According to RPBE//rev-vdW-DF2, the dissociation of adsorbed HCOOH into adsorbed CHOH and O on PF3-precovered Rh(111) (3.0 PF3 per nm²) (1.01 nm² cell) (remark: not checked against measurements; an adsorbed state may be short-lived) has a reaction energy (each species adsorbed separately) of 0.54 eV.